{"compound": "KNaZnSe2", "space_group": "C2/c", "system": "(001) surface, 8.1 Å film", "method": "HSE06 hybrid DFT", "electron affinity [eV]": 2.38}
{"compound": "Sr2CoReO6", "space_group": "P2_1/c, no. 14", "system": "(010) surface plane, 11.0 Å thick film", "method": "DFT (PBEsol)", "remark": "not the ground state", "electron work function [eV]": 4.43}
{"compound": "Zr2ZnIn", "space_group": "Fmmm, no. 69", "method": "SOGGA", "calculated energy band gap [eV]": 0.00}
{"compound": "Ag3Te", "space_group": "P6_3/mmc, no. 194", "system": "(0001) surface plane, 4.7 Å thick film", "method": "DFT (PBEsol)", "DOS within ~0.2 eV of EF [states/eV per atom]": 0.282}
{"compound": "HfSiSe4", "space_group": "I4_1/a, no. 88", "method": "PET-OMat-S (machine-learned potential)", "compression modulus [GPa]": 78}
{"compound": "SrCaY4O8", "space_group": "F-43m, no. 216", "method": "r2SCAN meta-GGA", "electron effective mass m* [m_e]": 0.46}
{"compound": "HgSe", "space_group": "Pnma, no. 62", "system": "sheet, 3-layer stack", "method": "r2SCAN+rVV10", "electron affinity [eV]": 4.61}
{"compound": "V4Ni5", "space_group": "I4/mmm", "method": "BEEF-vdW", "DOS within ~0.4 eV of EF [states/eV per atom]": 1.193}
{"compound": "CrRh4Ga3", "space_group": "R-3m", "system": "neutral Rh vacancy (14-fold site), 32-atom cell", "method": "DFT-LDA", "DOS within ~0.4 eV of EF [states/eV per atom]": 0.646, "DOS spin polarization near EF [%]": 52.07, "total magnetization of the cell [μ_B]": 13.14, "largest local magnetic moment (spin contribution) [μ_B]": 3.228}
{"compound": "RbKZrCl6", "space_group": "I-4, no. 82", "method": "SCAN+rVV10", "volume per atom [Å³/atom]": 27.7}
{"compound": "InBiSe2", "space_group": "R3m, no. 160", "method": "DFT (PBEsol)", "calculated energy band gap [eV]": 0.65}
{"compound": "Cd2Zn3Se5", "space_group": "I-4m2, no. 119", "system": "(100) surface plane, 6.1 Å thick film", "method": "r2SCAN+D3(BJ)-ATM", "valence band maximum below the vacuum level [eV]": 5.81}